## Li2MoO3(TeO3) [P21/c]
PBE results
formation energy: -1.81 eV per atom